We ran PBEsol on AlBN2 (R3m) (+0.5% uniaxial strain along [0001]) (remark: doubtful) and found that its hole mass (harmonic mean over directions) is 0.695 m_e.
When n = 2 Ruddlesden–Popper Sr3Ti2O7 is calculated with PBE, the hole mass (harmonic mean over directions) is 1.413 m_e.
We ran PBE on ZrSi2O6 (C2/c) (remark: doubtful) and found that its hole mass (harmonic mean over directions) is 2.916 m_e.
When Sb4Se3Te3 (Pm) is calculated with LDA (remark: doubtful: the gap is so narrow that the bands may be inverted), the hole mass (harmonic mean over directions) is 0.242 m_e.
We ran WC on ScGaAlN3 (P3m1) and found that its hole mass (harmonic mean over directions) is 0.678 m_e.
We ran PBE+D3 on GeSiO4 (Pmn21) (+3% shear strain between [001] and [100]) and found that its hole mass (harmonic mean over directions) is 1.332 m_e.
We ran GFN1-xTB (tight binding) on W2S3Se (P3m1) and found that its hole mass (harmonic mean over directions) is 0.712 m_e.
We ran PBE on BaSrZrTiO6 (Pmmm) (-1.6% uniaxial strain along [010]) (remark: doubtful) and found that its hole mass (harmonic mean over directions) is 1.312 m_e.